Computed values

With DFT-PBE, we obtain for WPtTe4 in P2/m, no. 10 (remark: doubtful: it includes the strain energy of another functional's geometry) a ΔE_f of 0.03 eV/atom.
Calculations on Ba2ZrTiO6 in Pmm2 with GLLB-SC (remark: doubtful) yield a hole effective mass (harmonic mean over directions) of 1.478 m0.
With vdW-DF, we obtain for La3AlO6 in Pm, no. 6 (remark: doubtful: it includes the strain energy of another functional's geometry) a ΔE_f of -3.56 eV/atom.
Calculations on La2LuInO6 in R3 with DFT-r2SCAN yield a calculated direct band gap of 4.279 eV.
Calculations on a 2D sheet of AlGa5Se6 (-1.5% biaxial strain in its plane) with DFT-PBE yield a frequency of the lowest Γ-point optical mode (negative values denote imaginary frequencies) of 52.41 cm^-1.
With DFT-PBE, we obtain for β-tin(IV) nitride a frequency of the lowest Γ-point optical mode (negative values denote imaginary frequencies) of 54.84 cm^-1.
Calculations on Pt6GeSi2 in P-6 (at 9 GPa) with optB88-vdW yield a N(E) within ~0.2 eV of E_F of 0.217 states/eV per atom.
With DFT (LDA), we obtain for Sn6C5Ge in R3, no. 146 a calculated direct band gap of 0.193 eV.